First-principles data

Calculations on the reaction Mo(CO)3(cht·H)* + H2 → MoH(CO)3* + cht·H2 on amorphous TiO2 with 4.1 OH per nm², carrying the product of O-H* + Mo(cht)(CO)3 → O-Mo(CO)3(cht·H)* (1.46 nm² cell, gas at 10 Pa) with transition-state theory on r2SCAN+rVV10 (remark: not checked against measurements; one patch of a glass that a learned potential made; with estimated vibrations) yield a log10 of the frequency factor for reaction of the adsorbed molecule in s⁻¹ at 250 °C of 11.8 and a common logarithm of the forward reaction rate coefficient (per second, from the adsorbed state) at 250 °C of 1.1.
Calculations on the reaction O-H* + Mo(NtBu)2(NMe2)2 → O-Mo(NtBu)(NHtBu)(NMe2)2* (Mo(NtBu)2(NMe2)2 = bis(tert-butylimido)bis(dimethylamido)molybdenum) on amorphous HfO2 with 6.7 OH per nm² (2.39 nm² cell, gas at 10 Pa) with transition-state theory on r2SCAN+rVV10 (remark: this method missed its lab check on sticking probabilities; one patch of a glass that a learned potential made; with estimated vibrations) yield a log10 of the frequency factor for reaction of the adsorbed molecule in s⁻¹ at 250 °C of 12.9 and a common logarithm of the forward reaction rate coefficient (per second, from the adsorbed state) at 250 °C of 10.5.
With transition-state theory on r2SCAN+rVV10, we obtain for the reaction Ru(tmm)(CO)3 → C7H5O3Ru* + H* (by C-H scission; Ru(tmm)(CO)3 = tricarbonyl(trimethylenemethane)ruthenium) at a full inhibitor layer of diethyl disulfide (bound by Et2S2 → 2 C2H5S*; 2.5 per nm²) on clean Ru(0001) (1.57 nm² cell, gas at 10 Pa) (remark: not checked against measurements; an unconfirmed saddle; the inhibitors move aside, over an unknown barrier; with estimated vibrations) a log10 of the frequency factor for reaction of the adsorbed molecule in s⁻¹ at 250 °C of 12.5 and a common logarithm of the forward reaction rate coefficient (per second, from the adsorbed state) at 250 °C of 3.3.
With transition-state theory on r2SCAN+rVV10, we obtain for the reaction [C8H17S]* + Hf(NMe2)4 → NMe2* + [C8H17S]Hf(NMe2)3 (Hf(NMe2)4 = tetrakis(dimethylamido)hafnium) at a full inhibitor layer of 1-octanethiol (bound by OctSH → C8H17S* + ½ H2; 6.1 per nm²), less one molecule per cell, on clean W(110) (1.48 nm² cell, gas at 10 Pa) (remark: not checked against measurements; an inhibitor lifts off the surface, over an unknown barrier; from a constrained structure, not a true saddle; with estimated vibrations) a log10 of the frequency factor for reaction of the adsorbed molecule in s⁻¹ at 250 °C of 8.5 and a common logarithm of the forward reaction rate coefficient (per second, from the adsorbed state) at 250 °C of -50.2.